NdRuGe (space group P4/nmm) / r2SCAN / magnitude of the Ge quadrupole coupling constant: 4.08 MHz / highest-frequency Ge NQR line: 0.680 MHz
Pu2O2S (plutonium(III) oxysulfide) (space group P-3m1) / r2SCAN / net magnetic moment μ: 0.00 μB per atom